LiMn<sub>2</sub>P<sub>3</sub>O<sub>10</sub> in P2<sub>1</sub>/m
functional: r²SCAN+U
V/N: 11.5 Å³ per atom

Ba3LaPa2N6 in C2/m
functional: r²SCAN
V/N: 18.9 Å³ per atom

BaSn4Sb2 in R-3m
functional: r²SCAN+rVV10
theoretical band-gap energy (incl. SOC): 0.00 eV

diopside (calcium magnesium disilicate) in C2/c
functional: r²SCAN
effective hole mass along a direction tilted 35° from the c axis: 1.6 m_e
hole effective mass m<sub>h</sub>* at 35° from the (100) normal: 7.9 m_e
m<sub>h</sub>* (∥ b): 13 m_e

Rb<sub>2</sub>RuBr<sub>4</sub>Cl<sub>2</sub> in C2/m
functional: r²SCAN+rVV10
magnetization M: 0.00 Bohr magnetons per atom

BaMgF<sub>6</sub> in C2/m
functional: r²SCAN
average Bader charge of Ba: 1.77 e
average Bader charge of Mg: 1.79 e
average Bader charge of F: -0.59 e

HfNb3Ru4 in Pmmm
functional: r²SCAN
density of states at the Fermi energy including spin-orbit interaction: 0.98 per eV per atom
cohesive energy with SOC: 6.56 eV/atom

Ir<sub>2</sub>Ga in C2/m
functional: r²SCAN
perceptual lightness L*: 82
a* value: -1
b* value: 5
C* (CIELAB color): 5

Bi<sub>5</sub>S<sub>8</sub> in F-43m
functional: r²SCAN+rVV10
electronic DOS at the Fermi energy: 0.24 per eV per atom

K3GeO3(NH2) in P-1
functional: r²SCAN
K<sub>0</sub>: 35 GPa

Sr<sub>2</sub>IrAl<sub>3</sub> in P6<sub>3</sub>/mmc
functional: r²SCAN
R(450 nm): 49 %
R(550 nm): 51 %
R(633 nm): 45 %
R(650 nm): 45 %

La₄GaPS₂ in P2/m
functional: r²SCAN+rVV10
absorption cross section per unit volume of a small sphere in water from 400 to 700 nm: 20 μm²/μm³
absorption cross section per unit volume of a small sphere in water from 700 to 1350 nm: 11 μm²/μm³

Gd<sub>3</sub>AuO<sub>6</sub> in P-1
functional: r²SCAN
magnetization M: 0.00 Bohr magnetons per atom

Y<sub>3</sub>Ir<sub>2</sub>PdSn<sub>3</sub> in P-62m
functional: r²SCAN
R(450 nm): 42 %
R(550 nm): 47 %
R(633 nm): 49 %
R(650 nm): 50 %

Cu<sub>2</sub>MnIn in Fm-3m
functional: r²SCAN
average Bader charge of Cu: -0.39 e
average Bader charge of Mn: 0.62 e
average Bader charge of In: 0.15 e

BaAg<sub>2</sub>GeF<sub>8</sub> in P2/m
functional: r²SCAN
mean Ag Bader volume: 20.8 Å^3
mean Ba Bader volume: 24.8 Å^3
mean Ge Bader volume: 5.5 Å^3
mean F Bader volume: 13.9 Å^3